[PBEsol+DMFT] kusachiite (copper bismuth oxide), nickel incorporated on the bismuth sublattice, 1 in every 8 substituted (remark: not the ground state): largest lasting magnetic moment of any d shell in the paramagnetic regime = 1.835 μ_B, largest equal-time local magnetic moment of any d shell = 1.895 μ_B
[hybrid DFT (HSE06)] Ba2PtSi (space group R3m), neutral Pt vacancy, 28-atom cell: density of states N(E) averaged over approximately EF ± 0.4 eV = 0.596 states/eV per atom